Computed values

* Y6SbTe5 (C2/m, monoclinic): r²SCAN+rVV10 ε2^inter(3 eV) 4.5, ε2^inter(5 eV) 9.3
* PrCdSbO (P4/nmm, tetragonal): DFT-HSE06 (remark: 4f levels left out) calculated E_gap 1.2 eV